Q: What does r2SCAN meta-GGA give for c-Si (Fd-3m) at a substitutional As doping level of 2.3×10²⁰ cm⁻³ (atomic fraction 0.463%) (periodic doping, neutral charge state, lattice vectors held at pristine r2SCAN values, -43m symmetry at the dopant) (remark: not checked against measurements)?
A: The average distance from As to its nearest neighbors is 2.426 Å, the deviation of the arsenic position from the ideal site is 0.00 Å and the mean nearest-neighbour distance at the substitution site in the pristine host is 2.357 Å.

Q: What does r2SCAN meta-GGA give for SnO₂ (P42/mnm) doped on the Sn site at an atomic ratio As/(As+Sn) of 4.17% (1.1×10²¹ cm⁻³) (periodic array of neutral dopants, at the undoped r2SCAN lattice, site symmetry mmm) (remark: not checked against measurements)?
A: The average distance from As to its nearest neighbors is 1.913 Å, the smallest interatomic separation between As and its nearest neighbors (NN) is 1.910 Å, the maximum nearest-neighbour distance of As is 1.919 Å, the deviation of the arsenic position from the ideal site is 0.00 Å and the mean nearest-neighbour distance at the substitution site in the pristine host is 2.064 Å.

Task: estimate the r²SCAN+rVV10 result for hexagonal 2H-MoS₂ (P63/mmc) with S sites 2.08% occupied by As (7.7×10²⁰ dopants/cm³) (bulk layered crystal, periodic array of neutral dopants, at the undoped r2SCAN+rVV10 lattice, site symmetry 3m) (remark: not checked against measurements).
Answer: average distance from As to its nearest neighbors 2.537 Å, deviation of the arsenic position from the ideal site 0.19 Å and mean nearest-neighbour distance at the substitution site in the pristine host 2.405 Å

Task: estimate the r2SCAN meta-GGA result for 3C-SiC (F-43m) at a substitutional As doping level of 4.5×10²⁰/cm³ (0.926% of C sites) (periodic doping, neutral charge state, lattice vectors held at pristine r2SCAN values, -43m symmetry at the dopant) (remark: not checked against measurements).
Answer: average distance from As to its nearest neighbors 2.197 Å, deviation of the arsenic position from the ideal site 0.00 Å and mean nearest-neighbour distance at the substitution site in the pristine host 1.887 Å